Formula; System; Method; Remark; ΔG of reaction at 25 °C, 1 bar per gas [eV]; ΔG of reaction at 400 °C, 1 bar per gas [eV]; ΔG of reaction at 900 °C, 1 bar per gas [eV]
organosilicate glass (SiCOH) with two methyl groups to three Si (modelled as Si27C18O45H54); reaction Si-O + HF → Si-F + H-O of one molecule with one Si-O bond, at one 1.63 Å bond picked as typical, with the attacked Si bonded to 3 O and 1 C, and the leaving O to 2 Si at an angle of 148° to the bond; r²SCAN+rVV10; "this method missed its lab check on reaction energies; the glass is a bond-switching model"; 0.10; 0.65; 1.36
amorphous Si28B24N54C8H10 cell representing SiBCN with 8 at.% H; reaction B-C + NH3 → B-NH2 + H-C of one molecule with one B-C bond, one representative reaction site, r(B–C) = 1.57 Å, first shell of attacked B: 2 N + 1 C, of leaving C: 2 B + 2 Si, at 108°, 113° and 114° from the C–B bond; r²SCAN+rVV10; "this method missed its lab check on reaction energies; the glass is a bond-switching model; this glass's gap and easiest reactions may be those of defects"; 0.71; 1.35; 2.17